Relaxed structures from a DFT study of an O vacancy near the interface of HfSiO4 on Si(001)

They can include metastable forms and reference structures, such as a clean host or a free molecule. Learned potentials proposed many of the starting structures, and made any amorphous part.

A periodic cell (H4Hf19O87Si123, charge +2), relaxed in r2SCAN:
233
Lattice="10.8885 0 0 0 10.8885 0 -1.2979 0.0441 32.6726" pbc="T T T"
O 1.206 3.966 0.039
O 3.581 6.806 0.031
O 9.25 1.424 0.085
Si 0.242 5.239 0.463
Si 4.817 5.776 0.466
Si 5.665 10.278 0.514
Si 8.1 2.486 0.587
Si 7.442 8.657 0.643
Si 10.366 0.358 0.654
Si 2.272 2.901 0.725
Si 2.567 7.929 0.732
Si 9.307 4.185 1.695
Si 6.503 1.263 1.792
Si 6.445 6.886 1.802
Si 3.834 4.151 1.906
Si 3.849 9.54 1.858
Si 9.211 9.585 1.87
Si 1.038 1.427 2.024
Si 1.108 6.737 2.061
Si 7.882 5.491 3.077
Si 2.459 0.01 3.218
Si 5.191 2.7 3.157
Si 10.564 8.187 3.219
Si 7.879 0.035 3.282
Si 10.567 2.856 3.264
Si 5.123 8.161 3.289
Si 2.502 5.436 3.386
Si 6.56 4.101 4.498
Si 9.188 6.826 4.55
Si 3.8 1.393 4.568
Si 9.23 1.441 4.601
Si 1.079 9.54 4.566
Si 6.504 9.547 4.614
Si 1.065 4.109 4.669
Si 3.817 6.837 4.698
Si 5.142 0.035 5.95
Si 10.613 0.046 5.915
Si 7.874 2.781 5.949
Si 5.213 5.441 5.941
Si 10.568 5.499 5.948
Si 2.433 2.72 5.967
Si 2.418 8.209 5.982
Si 7.86 8.176 5.954
Si 1.07 1.371 7.332
Si 6.509 1.406 7.291
Si 3.809 4.105 7.287
Si 9.232 4.129 7.326
Si 1.042 6.847 7.31
Si 6.524 6.813 7.34
Si 3.785 9.572 7.334
Si 9.242 9.564 7.269
Si 7.871 0.026 8.627
Si 2.432 5.477 8.627
Si 2.426 0.029 8.707
Si -0.295 2.753 8.675
Si 5.159 2.76 8.654
Si 7.883 5.471 8.711
Si -0.305 8.214 8.654
Si 5.145 8.19 8.682
Si 3.817 1.411 10.022
Si 9.202 1.382 10.01
Si 1.092 4.129 10.012
Si 6.495 4.106 10.049
Si 3.76 6.827 10.029
Si 9.24 6.867 10.037
Si 1.049 9.539 10.04
Si 6.53 9.562 10.024
Si 5.173 0.049 11.376
Si 7.832 2.713 11.397
Si 2.48 2.79 11.367
Si -0.267 5.506 11.36
Si 5.129 5.483 11.394
Si 2.404 8.179 11.409
Si 7.873 8.204 11.413
Si -0.337 10.9 11.358
Si 1.085 1.384 12.604
Si 9.223 4.131 12.639
Si 3.809 9.567 12.7
Si 6.481 1.369 12.833
Si 3.815 4.13 12.806
Si 1.051 6.833 12.811
Si 6.479 6.847 12.755
Si 9.215 9.572 12.794
Si -0.256 2.759 13.889
Si 2.412 0.046 13.985
Si 7.841 5.418 14.03
Si 5.141 8.262 14.127
Si 5.14 2.757 14.219
Si 2.453 5.494 14.169
Si -0.338 8.197 14.168
Si 7.838 10.882 14.207
Si 9.311 1.472 15.29
Si 1.02 4.061 15.356
Si 9.078 6.836 15.431
Si 1.126 9.598 15.422
Si 3.65 1.379 15.475
Si 3.833 6.873 15.533
Si 6.574 4.097 15.555
Si 6.49 9.52 15.669
Si -0.129 0.252 16.635
Si -0.517 5.295 16.569
Si 5.595 5.887 16.711
Si 2.017 2.504 16.802
Si 8.321 2.996 16.756
Si 7.284 7.565 16.834
Si 2.706 8.512 16.803
Si 4.857 10.796 16.823
O 9.346 4.202 17.255
O 0.902 1.352 17.443
O 3.821 9.62 17.562
O 0.356 6.111 17.684
H 9.984 10.422 17.676
O 5.268 0.86 18.113
O 8.126 2.066 18.067
H 5.234 5.55 18.115
O 2.387 3.071 18.303
O 2.06 8.175 18.301
O 7.58 7.574 18.461
Hf 0.556 7.112 19.302
O 3.046 0.597 19.602
Si 4.678 0.963 19.602
Hf 1.445 2.073 19.71
O 9.917 8.56 19.688
Hf 3.166 9.335 19.786
O -0.301 0.506 19.885
Hf 8.737 1.746 19.894
O 9.758 5.876 19.944
O -0.2 3.22 20.068
O 7.448 0.355 20.23
O 4.06 7.647 20.199
Hf 8.209 7.3 20.277
O 4.98 2.34 20.37
O 8.248 3.664 20.417
O 4.178 4.911 20.418
O 1.849 6.23 20.447
O 1.26 9.263 20.39
O 5.114 10.449 20.395
Si -0.265 9.84 20.454
Si 9.667 4.378 20.65
Si 3.423 6.289 20.859
O 2.553 2.912 21.114
Si 4.064 3.471 21.151
O 7.566 8.985 21.21
Si 6.545 10.328 21.346
O 6.992 6.22 21.574
O -0.82 9.928 21.969
O 9.016 1.749 22.096
O 3.204 9.703 22.085
O 9.978 4.713 22.22
O 1.315 0.8 22.345
O 9.278 7.343 22.257
O 3.622 6.47 22.442
O 6.652 0.61 22.52
O 5.735 9.199 22.58
O 4.663 3.676 22.678
Si 2.396 10.72 22.974
Si 7.705 1.672 23.127
Si 9.668 6.022 23.131
Hf -0.555 0.518 23.153
Hf 6.498 5.141 23.213
Hf 7.409 8.042 23.152
Hf 4.187 8.127 23.369
O 7.033 3.093 23.499
O 8.242 5.841 23.936
O 5.826 6.967 23.886
O 2.08 8.122 24.008
O 0.038 6.263 24.092
O 8.605 0.986 24.323
O 2.625 10.867 24.502
Hf 4.844 2.92 24.608
O 8.003 9.143 24.592
Si 1.306 6.92 24.832
O -0.152 10.34 24.781
O 5.548 1.088 24.888
O 2.41 5.784 25.208
O 5.676 4.618 25.261
O 4.169 8.851 25.284
O 3.062 3.258 25.367
Hf 8.965 10.361 25.788
Hf 1.999 9.395 25.907
Si 2.538 4.53 26.232
O 0.914 7.763 26.158
Si 5.917 1.003 26.458
Si 4.7 9.112 26.783
O 7.473 0.738 26.85
O -0.999 1.159 26.923
O 5.511 2.534 26.883
O 1.095 4.36 26.967
O 5.178 10.619 27.073
O 5.823 8.049 27.207
Hf 5.735 4.492 27.349
O 1.203 10.551 27.268
O 9.001 9.181 27.375
O 3.618 4.783 27.454
O 3.277 9.048 27.567
Si 0.256 0.773 27.825
O 7.66 4.687 27.776
O 1.207 2.015 28.334
Hf 8.445 1.086 28.647
Hf 0.632 4.09 28.805
O 5.284 6.132 28.829
Si 5.926 7.626 28.796
O 9.602 3.167 28.897
Si 8.563 8.888 28.906
O 3.628 0.851 29.007
Si 8.687 4.56 29.033
O -0.891 5.572 29.103
O 7.518 7.65 29.122
O -0.546 0.336 29.189
O 5.257 3.75 29.426
O 7.898 10.259 29.44
Si 2.391 1.693 29.52
O 7.126 2.048 29.645
O 1.654 5.707 29.68
O 5.01 8.607 29.662
Hf 3.677 5.055 29.761
O -0.961 8.533 29.773
Hf 3.443 9.824 29.775
O 2.462 3.301 29.86
O 1.732 8.794 29.988
O 7.725 4.479 30.345
Si 6.531 3.342 30.38
O 1.672 0.66 30.548
Hf 0.224 7.02 30.467
Hf 0.262 10.113 30.744
O 4.002 5.347 31.628
O 3.923 10.345 31.614
O -0.964 6.129 31.729
O 6.067 3.098 31.891
H 6.549 8.311 31.937
O -0.999 10.819 32.013
O 0.41 8.442 32.066
H 1.67 2.25 32.292

A periodic cell (H4Hf19O87Si123, charge +1, net moment 1 μB), relaxed in r2SCAN:
233
Lattice="10.8885 0 0 0 10.8885 0 -1.2979 0.0441 32.6726" pbc="T T T"
O 1.197 3.944 0.042
O 3.582 6.804 0.038
O 9.232 1.425 0.095
Si 0.235 5.222 0.448
Si 4.813 5.766 0.441
Si 5.623 10.249 0.443
Si 8.078 2.486 0.586
Si 7.423 8.65 0.613
Si 10.337 0.351 0.668
Si 2.266 2.886 0.73
Si 2.549 7.917 0.714
Si 9.299 4.177 1.694
Si 6.472 1.24 1.757
Si 6.44 6.876 1.785
Si 3.833 9.529 1.838
Si 3.83 4.145 1.898
Si 9.183 9.572 1.866
Si 1.026 1.416 2.027
Si 1.095 6.725 2.049
Si 5.184 2.687 3.143
Si 7.878 5.487 3.073
Si 10.553 8.178 3.21
Si 2.455 10.888 3.214
Si 7.851 0.028 3.268
Si 10.559 2.85 3.266
Si 5.115 8.154 3.272
Si 2.495 5.43 3.378
Si 6.556 4.09 4.49
Si 3.797 1.385 4.565
Si 9.217 1.429 4.592
Si 9.184 6.819 4.55
Si 1.074 9.529 4.561
Si 6.493 9.537 4.61
Si 1.063 4.102 4.669
Si 3.814 6.83 4.689
Si 10.608 0.038 5.91
Si 7.872 2.774 5.947
Si 5.211 5.433 5.936
Si 5.139 0.028 5.951
Si 2.433 2.713 5.969
Si 10.568 5.494 5.951
Si 2.417 8.202 5.98
Si 7.858 8.171 5.954
Si 1.07 1.361 7.332
Si 6.511 1.398 7.295
Si 3.813 4.097 7.29
Si 9.234 4.12 7.328
Si 1.047 6.84 7.314
Si 6.526 6.804 7.341
Si 3.785 9.564 7.337
Si 9.245 9.556 7.272
Si 7.878 0.021 8.634
Si 2.438 5.471 8.634
Si 2.43 0.022 8.713
Si -0.289 2.747 8.68
Si 5.166 2.754 8.662
Si 7.888 5.464 8.716
Si -0.297 8.21 8.662
Si 5.15 8.184 8.687
Si 3.823 1.405 10.031
Si 9.211 1.376 10.021
Si 1.102 4.119 10.021
Si 3.768 6.82 10.038
Si 9.252 6.858 10.044
Si 6.54 9.555 10.031
Si 6.506 4.098 10.062
Si 1.06 9.533 10.054
Si 5.185 0.044 11.385
Si 7.848 2.708 11.415
Si 2.492 2.785 11.384
Si -0.253 5.497 11.372
Si 5.139 5.477 11.405
Si 2.419 8.173 11.427
Si 7.889 8.199 11.421
Si -0.32 10.902 11.374
Si 1.102 1.383 12.632
Si 9.247 4.121 12.662
Si 3.828 9.564 12.717
Si 6.491 1.364 12.849
Si 3.83 4.126 12.827
Si 1.07 6.816 12.828
Si 6.496 6.838 12.762
Si 9.235 9.568 12.804
Si -0.226 2.764 13.932
Si 2.438 0.045 14.01
Si 7.854 5.408 14.043
Si 5.171 8.257 14.137
Si 5.154 2.753 14.245
Si 2.471 5.483 14.203
Si -0.315 8.191 14.174
Si 7.859 10.879 14.217
Si 9.33 1.463 15.31
Si 1.058 4.047 15.424
Si 9.093 6.832 15.43
Si 1.155 9.581 15.431
Si 3.663 1.385 15.511
Si 3.867 6.876 15.544
Si 6.603 4.085 15.582
Si 6.523 9.511 15.683
Si -0.116 0.222 16.642
Si -0.496 5.313 16.586
Si 5.628 5.887 16.725
Si 8.361 2.987 16.798
Si 2.753 8.52 16.824
Si 4.899 10.801 16.83
Si 2.027 2.468 16.9
Si 7.324 7.56 16.871
O 9.364 4.22 17.266
O 0.907 1.304 17.438
O 3.865 9.635 17.558
O 0.333 6.188 17.682
H 9.986 10.366 17.655
O 5.346 0.849 18.115
O 8.203 2.068 18.113
H 5.252 5.547 18.123
O 2.123 8.173 18.309
O 2.404 3.001 18.39
O 7.641 7.564 18.491
Hf 0.602 7.15 19.322
O 3.139 0.621 19.625
Si 4.768 0.988 19.61
O 9.94 8.564 19.781
Hf 3.217 9.38 19.847
O -0.299 0.462 19.857
Hf 1.49 2.06 19.925
Hf 8.829 1.735 19.954
O 9.812 5.884 20.002
O -0.133 3.249 20.131
O 4.137 7.694 20.205
O 7.511 0.382 20.283
O 5.078 2.394 20.326
Hf 8.262 7.308 20.33
O 4.326 4.989 20.396
O 1.932 6.211 20.366
O 1.297 9.226 20.351
O 5.199 10.505 20.443
O 8.306 3.646 20.479
Si -0.206 9.847 20.518
Si 9.712 4.387 20.713
Si 3.488 6.322 20.826
O 2.675 3.06 21.143
Si 4.199 3.543 21.11
O 7.61 8.993 21.257
Si 6.621 10.359 21.412
O 7.042 6.218 21.614
O 1.37 0.947 21.9
O 9.29 1.701 22.127
O 3.185 9.77 22.073
O -0.624 9.926 22.077
O 9.975 4.73 22.287
O 9.286 7.363 22.34
O 3.58 6.518 22.411
O 6.879 0.58 22.62
O 4.822 3.734 22.637
O 5.744 9.243 22.591
Si 2.664 0.304 22.713
Si 7.969 1.672 23.135
Hf 6.541 5.11 23.243
Si 9.661 6.033 23.204
Hf 7.359 8.035 23.179
Hf -0.198 0.436 23.31
Hf 4.117 8.202 23.311
O 7.21 3.065 23.502
O 5.756 6.967 23.853
O 8.236 5.867 24.015
O 2.057 8.042 24.011
O 1.901 0.09 24.143
O 0.027 6.204 24.18
O 8.868 0.987 24.346
Hf 4.82 2.859 24.525
O 7.842 9.141 24.662
O 5.474 1.038 24.898
Si 1.318 6.863 24.871
O -0.218 10.062 24.932
O 5.661 4.555 25.223
O 2.422 5.724 25.225
O 4.003 9.165 25.165
O 3.048 3.194 25.311
Hf 1.769 9.451 25.737
Hf 8.879 10.326 25.784
Si 2.512 4.444 26.207
O 0.926 7.724 26.187
Si 5.85 0.99 26.467
Si 4.531 9.197 26.702
O 7.412 0.739 26.838
O -1.062 1.165 26.937
O 5.461 2.517 26.884
O 1.057 4.284 26.926
O 5.631 8.069 27.07
O 5.11 10.638 27.138
O 1.201 10.633 27.223
Hf 5.693 4.463 27.301
O 3.569 4.67 27.45
O 8.959 9.197 27.404
O 3.141 9.08 27.503
Si 0.2 0.775 27.821
O 7.615 4.668 27.754
O 1.125 2.019 28.383
Hf 8.391 1.069 28.631
O 5.204 6.123 28.718
Si 5.802 7.636 28.651
Hf 0.588 4.089 28.775
O 9.564 3.175 28.893
Si 8.468 8.889 28.907
O 3.548 0.858 29.024
Si 8.644 4.562 29.008
O 7.389 7.669 29.001
O -0.938 5.584 29.064
O -0.603 0.299 29.177
O 5.228 3.759 29.432
O 7.815 10.262 29.453
Si 2.314 1.693 29.554
O 7.104 2.061 29.647
O 1.613 5.711 29.638
O 4.901 8.576 29.578
Hf 3.638 5.042 29.723
Hf 3.346 9.796 29.676
O -1.085 8.508 29.81
O 2.405 3.304 29.882
O 1.624 8.775 29.925
O 7.691 4.502 30.329
Si 6.505 3.357 30.374
Hf 0.17 7.018 30.414
O 1.592 0.653 30.574
Hf 0.195 10.098 30.736
O 3.977 5.35 31.596
O 3.854 10.276 31.554
O -0.971 6.1 31.711
O 6.057 3.113 31.893
H 6.545 8.291 31.914
O 0.393 8.419 32.049
O -1.044 10.794 32.029
H 1.672 2.229 32.308

A periodic cell (H4Hf19O87Si123, charge +2), relaxed in r2SCAN:
233
Lattice="10.8885 0 0 0 10.8885 0 -1.2979 0.0441 32.6726" pbc="T T T"
O 1.183 3.997 0.04
O 3.549 6.851 0.036
O 9.217 1.465 0.083
Si 0.219 5.267 0.469
Si 4.78 5.813 0.461
Si 5.619 10.322 0.491
Si 8.076 2.535 0.598
Si 7.402 8.697 0.621
Si 10.319 0.403 0.698
Si 2.245 2.926 0.721
Si 2.53 7.97 0.732
Si 9.294 4.215 1.713
Si 6.478 1.292 1.784
Si 6.423 6.916 1.787
Si 3.811 4.175 1.898
Si 3.823 9.572 1.855
Si 9.167 9.611 1.874
Si 1.015 1.466 2.041
Si 1.085 6.767 2.063
Si 7.862 5.522 3.076
Si 2.439 0.037 3.222
Si 5.17 2.727 3.153
Si 10.537 8.213 3.217
Si 7.847 0.061 3.285
Si 10.552 2.889 3.284
Si 5.104 8.187 3.281
Si 2.484 5.459 3.382
Si 6.55 4.119 4.495
Si 3.791 1.412 4.568
Si 9.217 1.455 4.602
Si 9.176 6.844 4.552
Si 1.066 9.555 4.565
Si 6.488 9.563 4.616
Si 1.06 4.133 4.679
Si 3.809 6.853 4.692
Si 10.604 0.059 5.915
Si 7.866 2.795 5.948
Si 5.206 5.455 5.938
Si 5.132 0.049 5.951
Si 2.429 2.735 5.969
Si 10.561 5.517 5.952
Si 2.411 8.221 5.979
Si 7.851 8.191 5.953
Si 1.073 1.376 7.33
Si 6.512 1.409 7.291
Si 3.814 4.109 7.287
Si 9.235 4.134 7.325
Si 6.527 6.819 7.338
Si 1.046 6.852 7.313
Si 3.786 9.576 7.333
Si 9.243 9.567 7.268
Si 7.876 0.025 8.627
Si 2.438 5.475 8.628
Si 2.432 0.03 8.705
Si -0.287 2.756 8.673
Si 5.166 2.76 8.654
Si 7.889 5.474 8.708
Si -0.301 8.216 8.654
Si 5.151 8.191 8.68
Si 3.832 1.403 10.021
Si 9.22 1.372 10.004
Si 1.109 4.117 10.015
Si 6.512 4.1 10.045
Si 3.777 6.817 10.026
Si 9.253 6.86 10.037
Si 1.066 9.53 10.036
Si 6.544 9.553 10.027
Si 5.187 0.036 11.378
Si 7.854 2.7 11.385
Si 2.501 2.775 11.374
Si -0.248 5.498 11.358
Si 5.149 5.471 11.391
Si 2.424 8.167 11.402
Si 7.89 8.192 11.419
Si -0.313 10.89 11.352
Si 1.119 1.352 12.61
Si 9.253 4.106 12.628
Si 3.829 9.542 12.702
Si 6.512 1.354 12.823
Si 3.847 4.113 12.808
Si 1.084 6.814 12.807
Si 6.5 6.823 12.76
Si 9.253 9.555 12.788
Si -0.218 2.739 13.879
Si 7.871 5.38 14.02
Si 2.436 10.892 14.005
Si 5.158 8.235 14.13
Si 5.178 2.734 14.217
Si 2.488 5.476 14.17
Si -0.292 8.182 14.163
Si 7.879 10.868 14.188
Si 9.357 1.451 15.278
Si 1.071 4.022 15.35
Si 9.132 6.795 15.394
Si 3.712 1.33 15.466
Si 1.168 9.546 15.469
Si 6.618 4.06 15.563
Si 3.85 6.851 15.552
Si 6.541 9.497 15.634
Si -0.098 0.224 16.634
Si -0.456 5.271 16.552
Si 5.636 5.863 16.692
Si 2.089 2.456 16.78
Si 8.386 2.968 16.76
Si 7.336 7.532 16.762
Si 4.919 10.737 16.816
Si 2.769 8.488 16.882
O 9.398 4.19 17.251
O 0.956 1.315 17.436
O 3.918 9.564 17.537
O 0.45 6.11 17.631
H 9.997 10.447 17.698
O 5.342 0.778 18.12
O 8.238 2.011 18.061
H 5.309 5.558 18.113
O 2.501 2.978 18.287
O 7.662 7.526 18.381
O 2.161 8.172 18.41
Hf 0.649 7.04 19.295
O 3.113 0.459 19.613
Si 4.743 0.848 19.603
Hf 1.527 1.95 19.65
O 10.029 8.481 19.657
O 9.839 5.755 19.844
Hf 8.861 1.632 19.872
O -0.155 0.375 19.953
O -0.12 3.099 19.959
Hf 3.231 9.249 20.044
O 7.555 0.252 20.189
Hf 8.302 7.191 20.169
O 4.139 7.533 20.344
O 5.019 2.242 20.352
O 8.351 3.533 20.41
O 4.181 4.807 20.444
O 5.201 10.354 20.424
O 1.885 6.127 20.481
Si -0.195 9.712 20.54
Si 9.771 4.266 20.56
O 1.319 9.097 20.597
Si 3.44 6.17 20.942
O 2.579 2.756 21.122
Si 4.084 3.344 21.135
O 7.672 8.859 21.103
Si 6.677 10.228 21.315
O 7.137 6.07 21.46
O 9.988 9.79 21.998
O 9.17 1.619 22.096
O -0.735 4.592 22.116
O 9.438 7.218 22.122
O 3.373 9.505 22.253
O 6.779 0.524 22.48
O 3.596 6.348 22.539
O 4.715 3.588 22.639
O 5.969 9.107 22.564
O 1.348 0.216 22.654
Si 9.824 5.902 23.001
Si 7.809 1.609 23.073
Hf 6.685 5.005 23.103
Hf 7.65 7.942 23.077
Hf -0.531 0.34 23.218
O 7.212 3.066 23.346
Hf 4.483 7.976 23.294
Si 2.28 9.982 23.358
O 8.422 5.744 23.835
O 6.083 6.841 23.785
O 0.187 6.2 23.949
O 1.794 8.403 23.891
O 8.606 0.96 24.352
O 8.196 9.065 24.525
Hf 4.675 2.998 24.573
O 5.498 1.218 24.802
Si 1.248 7.062 24.768
O 2.613 10.618 24.801
O -0.192 10.361 25.041
O 4.316 8.6 25.119
O 5.695 4.561 25.213
O 2.452 6.065 25.226
O 2.909 3.459 25.287
Hf 8.806 10.383 25.845
O 0.689 7.779 26.09
Hf 1.555 9.553 26.149
Si 2.47 4.737 26.187
Si 5.747 1.039 26.387
Si 4.546 9.094 26.625
O 7.281 0.726 26.854
O 5.331 2.541 26.904
O 1.026 4.562 26.921
O 4.945 10.639 26.859
O 9.714 1.157 27.018
O 5.722 8.163 27.227
Hf 5.646 4.5 27.322
O 3.562 4.883 27.409
O 3.121 9.032 27.41
O 8.856 9.224 27.442
O 0.938 10.512 27.72
O 7.556 4.767 27.758
Si 0.034 0.882 28.014
O 1.074 2.112 28.302
Hf 8.221 1.102 28.682
Hf 0.541 4.212 28.747
O 9.526 3.303 28.846
O 5.178 6.196 28.808
Si 5.793 7.698 28.789
O 3.53 0.915 28.936
Si 8.601 4.673 29.005
Si 8.418 8.927 28.972
O -0.985 5.705 29.074
O 7.379 7.691 29.171
O -0.788 0.574 29.394
O 5.177 3.828 29.437
Si 2.303 1.771 29.458
O 7.709 10.286 29.488
O 7.015 2.139 29.706
Hf 3.599 5.138 29.745
O 1.57 5.789 29.67
O 4.852 8.656 29.658
O 2.383 3.378 29.792
O -1.08 8.628 29.818
Hf 3.328 9.907 29.771
O 1.643 8.833 29.993
O 7.648 4.588 30.327
Si 6.45 3.464 30.409
O 1.595 0.712 30.476
Hf 0.145 7.091 30.466
Hf 0.172 10.173 30.752
O 3.943 5.393 31.612
O 3.836 10.424 31.595
O -1.001 6.158 31.733
O 6.032 3.212 31.932
H 6.521 8.349 31.918
O 0.361 8.49 32.073
O -1.014 10.83 32.093
H 1.633 2.268 32.284

A periodic cell (H4Hf19O87Si123), relaxed in r2SCAN:
233
Lattice="10.8885 0 0 0 10.8885 0 -1.2979 0.0441 32.6726" pbc="T T T"
O 1.196 3.945 0.048
O 9.235 1.433 0.123
O 3.584 6.825 0.061
Si 0.236 5.228 0.442
Si 4.812 5.777 0.428
Si 5.612 10.252 0.427
Si 8.089 2.504 0.61
Si 7.42 8.658 0.608
Si 10.337 0.353 0.682
Si 2.268 2.889 0.733
Si 2.534 7.931 0.705
Si 9.313 4.185 1.715
Si 6.469 1.244 1.751
Si 6.442 6.879 1.78
Si 3.828 9.536 1.836
Si 3.833 4.154 1.893
Si 9.176 9.575 1.872
Si 1.03 1.421 2.034
Si 1.092 6.732 2.045
Si 5.183 2.692 3.14
Si 7.88 5.495 3.077
Si 2.458 0.005 3.219
Si 10.549 8.179 3.211
Si 7.844 0.033 3.269
Si 10.568 2.853 3.278
Si 5.113 8.158 3.266
Si 2.495 5.435 3.373
Si 6.556 4.092 4.489
Si 3.8 1.391 4.568
Si 9.216 1.43 4.593
Si 9.184 6.823 4.557
Si 1.074 9.531 4.56
Si 6.49 9.538 4.61
Si 1.07 4.108 4.675
Si 3.815 6.833 4.686
Si 10.607 0.038 5.911
Si 7.872 2.775 5.947
Si 5.211 5.435 5.935
Si 5.139 0.03 5.953
Si 2.437 2.716 5.974
Si 10.57 5.496 5.955
Si 2.418 8.203 5.979
Si 7.856 8.174 5.957
Si 1.07 1.361 7.332
Si 6.513 1.397 7.296
Si 3.817 4.099 7.295
Si 9.235 4.119 7.329
Si 1.049 6.841 7.317
Si 6.526 6.804 7.342
Si 3.785 9.565 7.338
Si 9.246 9.557 7.276
Si 7.88 0.021 8.638
Si 2.44 5.471 8.638
Si 2.429 0.022 8.714
Si -0.288 2.745 8.682
Si 5.168 2.752 8.665
Si 7.889 5.463 8.717
Si -0.296 8.209 8.665
Si 5.15 8.183 8.688
Si 3.824 1.403 10.033
Si 9.214 1.374 10.024
Si 1.105 4.116 10.021
Si 3.77 6.82 10.042
Si 9.252 6.854 10.046
Si 6.541 9.552 10.033
Si 6.509 4.095 10.064
Si 1.063 9.53 10.057
Si 5.183 0.039 11.386
Si 7.85 2.705 11.419
Si 2.494 2.784 11.387
Si -0.251 5.493 11.373
Si 5.141 5.474 11.406
Si 2.421 8.17 11.433
Si 7.887 8.193 11.424
Si -0.315 10.899 11.376
Si 1.106 1.38 12.635
Si 9.251 4.118 12.665
Si 3.831 9.56 12.725
Si 6.489 1.358 12.847
Si 3.832 4.126 12.83
Si 1.072 6.808 12.831
Si 6.495 6.832 12.768
Si 9.239 9.56 12.8
Si -0.222 2.762 13.935
Si 2.44 0.042 14.016
Si 7.859 5.404 14.048
Si 5.168 8.243 14.147
Si 5.155 2.75 14.245
Si 2.475 5.48 14.213
Si -0.314 8.181 14.174
Si 7.858 10.868 14.206
Si 9.324 1.453 15.296
Si 1.065 4.039 15.43
Si 9.098 6.824 15.439
Si 1.159 9.564 15.426
Si 3.672 1.384 15.512
Si 6.608 4.078 15.584
Si 3.853 6.88 15.569
Si 6.537 9.494 15.675
Si -0.127 0.201 16.616
Si -0.487 5.308 16.596
Si 5.63 5.883 16.721
Si 8.369 2.971 16.799
Si 4.911 10.781 16.807
Si 2.02 2.448 16.907
Si 7.333 7.548 16.893
Si 2.747 8.538 16.865
O 9.37 4.208 17.258
O 0.897 1.284 17.386
O 3.879 9.638 17.506
H 9.978 10.354 17.64
O 0.333 6.186 17.689
O 5.39 0.807 18.092
O 8.225 2.04 18.103
H 5.263 5.531 18.116
O 2.087 8.232 18.332
O 2.384 2.976 18.394
O 7.644 7.544 18.508
Hf 0.607 7.172 19.327
O 3.172 0.646 19.61
Si 4.804 1.003 19.575
O 9.935 8.568 19.795
O -0.255 0.449 19.868
Hf 8.872 1.721 19.953
Hf 1.515 2.075 20.004
O 9.817 5.886 20.018
Hf 3.207 9.47 20.064
O 5.108 2.46 20.181
O -0.098 3.266 20.154
O 4.143 7.764 20.224
O 7.554 0.377 20.312
O 4.352 5.071 20.297
O 8.337 3.629 20.443
O 1.948 6.234 20.353
Hf 8.25 7.285 20.372
O 1.287 9.196 20.437
Si -0.211 9.838 20.55
O 5.227 10.572 20.49
Si 9.722 4.388 20.727
Si 3.503 6.37 20.806
Si 4.257 3.612 20.979
O 2.731 3.147 21.107
O 7.6 8.982 21.279
Si 6.649 10.375 21.454
O 7.041 6.201 21.658
O 1.439 1.018 21.954
O 9.37 1.676 22.093
O -0.621 9.924 22.102
O 3.214 9.893 22.148
O 9.958 4.728 22.305
O 3.588 6.536 22.393
O 9.28 7.354 22.358
O 4.904 3.768 22.494
O 5.751 9.262 22.62
O 6.923 0.611 22.654
Si 2.813 0.529 22.859
Si 8.062 1.694 23.107
Si 9.644 6.027 23.231
Hf 7.333 7.992 23.2
Hf -0.125 0.423 23.323
Hf 6.543 5.015 23.326
Hf 4.117 8.219 23.325
O 7.407 3.143 23.369
O 5.725 6.962 23.9
O 2.058 8.031 24.017
O 8.229 5.887 24.062
O 1.873 0.095 24.182
Hf 4.411 2.675 24.184
O 0.024 6.199 24.193
O 8.936 1.011 24.338
O 7.834 9.144 24.651
Si 1.319 6.857 24.878
O 5.489 1.287 24.971
O -0.222 10.028 24.952
O 5.523 4.32 25.129
O 2.414 5.698 25.219
O 3.98 9.201 25.161
O 2.886 3.132 25.314
Hf 1.736 9.466 25.733
Hf 8.867 10.329 25.766
Si 2.454 4.423 26.208
O 0.944 7.709 26.2
Si 5.858 1.085 26.525
Si 4.523 9.245 26.688
O 7.417 0.724 26.816
O 9.811 1.173 26.936
O 1.001 4.316 26.936
O 5.627 8.124 27.06
O 5.081 10.698 27.081
Hf 5.65 4.404 27.192
O 5.571 2.477 27.26
O 1.157 10.594 27.275
O 3.536 4.601 27.431
O 8.944 9.187 27.387
O 3.148 9.111 27.513
O 7.569 4.712 27.703
Si 0.169 0.774 27.831
O 1.099 2.022 28.376
Hf 8.351 1.099 28.623
O 5.148 6.127 28.646
Si 5.768 7.631 28.625
Hf 0.549 4.097 28.781
O 9.519 3.214 28.852
Si 8.43 8.897 28.882
O 3.514 0.849 29.031
Si 8.596 4.606 28.953
O -0.973 5.617 29.039
O 7.354 7.672 28.992
O -0.652 0.334 29.194
O 7.774 10.274 29.417
O 5.203 3.788 29.517
Si 2.286 1.696 29.551
O 1.577 5.715 29.638
O 4.869 8.557 29.578
O 7.134 2.076 29.745
Hf 3.639 5.04 29.699
Hf 3.315 9.781 29.652
O -1.129 8.526 29.807
O 2.373 3.306 29.883
O 1.584 8.772 29.909
O 7.672 4.557 30.296
Si 6.508 3.395 30.402
Hf 0.136 7.024 30.38
O 1.555 0.659 30.574
Hf 0.161 10.102 30.721
O 3.83 10.269 31.547
O 3.956 5.379 31.581
O -0.979 6.098 31.707
O 6.091 3.182 31.94
H 6.551 8.297 31.913
O 0.379 8.421 32.04
O -1.053 10.787 32.046
H 1.673 2.225 32.315
